Simulation summary

- Sr2VO3(PO4) (space group Cm): DFT-r2SCAN 3d-projected electron count per V site in the occupied bands 2.9, centre of gravity of the occupied V 3d states with respect to the top of the valence band -3.17 eV, 3p-projected electron count per P site in the occupied bands 1.0, centre of gravity of the occupied P 3p states with respect to the top of the valence band -4.53 eV, 2p-projected electron count per O site in the occupied bands 5.0, centre of gravity of the occupied O 2p states with respect to the top of the valence band -2.18 eV